Simulation summary

Task: estimate the r2SCAN+rVV10 result for Ba2CrRuO6 (space group Fm-3m).
Answer: density 7.00 g/cm³, energy above competing phases -24 meV/atom and cohesive energy 5.66 eV/atom

Q: What does DFT-PBE give for Rb2CuP (rubidium copper phosphide) (space group Cmcm, No. 63)?
A: The density is 3.64 g/cm³, the energy above competing phases is -18 meV/atom and the cohesive energy is 2.43 eV/atom.

Q: What does DFT-r2SCAN give for Ca2PCl (space group R-3m, No. 166)?
A: The density is 2.39 g/cm³ and the cohesive energy is 4.15 eV/atom.

Q: What does DFT-r2SCAN give for KBaSrBiO5 (space group Cc)?
A: The density is 5.80 g/cm³ and the cohesive energy is 4.33 eV/atom.

Q: What does r2SCAN+U give for FeAuF6 (iron gold fluoride) (space group I4/m, No. 87)?
A: The density is 4.98 g/cm³ and the energy above competing phases is 104 meV/atom.

Task: estimate the r2SCAN+rVV10 result for Cs2MgFe(CN)6 (space group Fm-3m, No. 225) (spin-paired calculation).
Answer: density 3.02 g/cm³ and cohesive energy 5.64 eV/atom

Task: estimate the DFT-r2SCAN result for Li2WO4-IV (space group C2/c, No. 15).
Answer: density 6.04 g/cm³, energy above competing phases 7 meV/atom and cohesive energy 5.63 eV/atom

Q: What does DFT-r2SCAN give for K2FeGeTe4 (space group I-42m, No. 121)?
A: The density is 4.54 g/cm³ and the cohesive energy is 3.01 eV/atom.

Task: estimate the DFT-r2SCAN result for Zr8Rh3Ag (space group P4/mmm).
Answer: density 8.01 g/cm³, energy above competing phases 0 meV/atom, cohesive energy 5.86 eV/atom and states at Fermi level 0.65 per eV per atom

Task: estimate the DFT-r2SCAN result for intermetallic MnAu2Zn (space group Fm-3m, No. 225).
Answer: density 13.32 g/cm³, energy above competing phases 9 meV/atom, cohesive energy 3.17 eV/atom and states at Fermi level 0.34 per eV per atom

Q: What does DFT-PBE give for Ca2Fe2O5 (calcium iron oxide) (space group Ima2, No. 46)?
A: The density is 3.99 g/cm³, the energy above competing phases is -45 meV/atom and the cohesive energy is 5.33 eV/atom.
Experiment gives Ca2Fe2O5 (Pnma) a density of 3.98 g/cm³.

Task: estimate the r2SCAN+rVV10 result for IOF (space group P212121, No. 19).
Answer: density 5.00 g/cm³, energy above competing phases 100 meV/atom and cohesive energy 2.47 eV/atom

Task: estimate the r2SCAN+rVV10 result for K2CuAuBr6 (space group P21).
Answer: density 4.74 g/cm³, energy above competing phases 31 meV/atom and cohesive energy 2.83 eV/atom

Q: What does r2SCAN+U+rVV10 give for ZnMn2O4 (zinc manganese oxide) (space group I41/amd, No. 141)?
A: The density is 5.29 g/cm³ and the energy above competing phases is -33 meV/atom.
In the lab, it shows a density of 5.252 g/cm³ (hetaerolite, X-ray density).

Q: What does DFT-PBE give for GdCuO2 (gadolinium copper oxide) (space group R-3m, No. 166)?
A: The density is 6.42 g/cm³, the energy above competing phases is -4 meV/atom and the cohesive energy is 5.68 eV/atom.

Task: estimate the DFT-r2SCAN result for LiBSe2 (space group I-42d, No. 122).
Answer: density 4.10 g/cm³, energy above competing phases 9 meV/atom and cohesive energy 3.87 eV/atom